Calculated properties

Q: What does PBEsol give for Ba2Lu2O5 [P4/mmm] (ε_biax = +3% in the (001) plane, all other strains zero)?
A: The calculated band-gap energy is 2.0 eV.

Task: estimate the PET-OMat-S (machine-learned potential) result for Li4NCl [R-3m] (biaxial ε∥ = -0.5%, (0001) plane).
Answer: E_strained − E_unstrained 0.218 meV/atom and half-trace of the in-plane stress tensor (compression negative) -0.561 GPa

Q: What does PBEsol give for CaZn2In [P4/mmm] (on the lattice of CaAu2In)?
A: The basal-plane ρλ is 8.800 10⁻¹⁶ Ω m² and the ρλ figure of merit for c-axis transport is 7.685 10⁻¹⁶ Ω m².

Task: estimate the PET-OMat-S (machine-learned potential) result for LiBaSb [P6_3/mmc].
Answer: enthalpy of formation -0.9 eV per atom